Simulation summary

Calculations on monoclinic Cs2TlSbCl6 (C2/m) with r2SCAN+rVV10 yield a net magnetic moment of 0.0 μB/atom.
Calculations on orthorhombic La4N3F3 (Pmma) with r²SCAN yield a volume of 17 Å³/atom.